1. AgAuI2 in P-4m2: r²SCAN mean atomic volume 35 Å³ per atom
2. BiGeI in R-3m: rev-vdW-DF2 mean atomic volume 36 Å³ per atom
3. YHfN2 in R-3m: r²SCAN mean atomic volume 13 Å³ per atom
4. Na4Al3BS8 in C2: r2SCAN+rVV10 mean atomic volume 21 Å³ per atom
5. Li2MoF4 in C2/m: r2SCAN+U mean atomic volume 14 Å³ per atom
6. PdBe5 in P63mc: r²SCAN mean atomic volume 9 Å³ per atom
7. KLi4Bi2I in P4/mmm: r2SCAN+rVV10 mean atomic volume 28 Å³ per atom
8. La5Ge3C in P63/mcm: r2SCAN+rVV10 mean atomic volume 27 Å³ per atom